Calculated properties

compound, case, functional, remark, "core-level In 3d5/2 binding energy (from the vacuum level of the adsorbate-free surface, calibrated to one measured line) [eV]"
"Si(100)-(2×1), with one Br on each dimer atom", "In atom (in C2H6In; bonded to 2 C, and to Br of the surface) of reacted InMe3 (split into C2H6BrIn (with Br from the slab, with no bond to the surface) and CH3 (on Si)), coverage 0.85 per nm²", r2SCAN ΔSCF on r2SCAN+rVV10 geometries, "its lab check passed, but had no case like this; its calibration, in a metal, may not carry over; other products may be lower", 449.89
non-crystalline InGaZnO4 carrying 6.9 OH per nm² of surface, "surface In atom (bonded to 5 O, and to O of the adsorbate; 1.2 Å below the adsorbate-free surface's top heavy atom) beside the adsorbed product of the step O-Sn(OMe)3* + H2O → O-Sn(OH)(OMe)2* + MeOH (earlier: Sn(OMe)4 monomer binds at O-H and loses OMe as MeOH), areal coverage of 0.86 per square nanometer", r2SCAN ΔSCF on r2SCAN+rVV10 geometries, "its lab check passed, but had no case like this; one small patch, and a learned potential made the glass; the surface is metastable, as it has a lower form; its calibration, in a metal, may not carry over; the product may have lower forms", 449.50
"hydroxylated anatase TiO2(001), with 4.7 terminal OH per nm²", "In atom (bonded to 3 C, and to O of the surface) of intact adsorbed InMe3, coverage 0.78 per nm²", r2SCAN ΔSCF on r2SCAN+rVV10 geometries, "its lab check passed, but had no case like this; the real surface's full reconstruction is left out; its calibration, in a metal, may not carry over", 449.10
clean (111) facet of bixbyite-structured In2O3, "surface In atom (bonded to 4 O, and to F of the adsorbate; 0.8 Å below the adsorbate-free surface's top heavy atom; one of 2 alike) beside reacted NF3 (split into NO (with O from the slab, on O) and 3 × F (on In)), areal coverage of 0.56 per square nanometer", r2SCAN ΔSCF on r2SCAN+rVV10 geometries, "its lab check passed, but had no case like this; its calibration, in a metal, may not carry over; other products may be lower", 449.74